First-principles data

## α-Al2O3 in R-3c, Cl on O's site next to Y on Al's site, charge 0, spin 1/2, about C1 symmetry, nucleus: Al with 5 O at 1.78 to 2.03 Å and 1 Cl at 2.12 Å, 4.15 Å from the atom with the most spin
HSE06 results
remark: this charge is never the stable one; the isotropic part lacks core polarization
smallest-magnitude principal value of the ²⁷Al hyperfine tensor: 162 MHz
intermediate-magnitude principal value of the ²⁷Al hyperfine tensor: 162 MHz
largest-magnitude principal value of the ²⁷Al hyperfine tensor: 177 MHz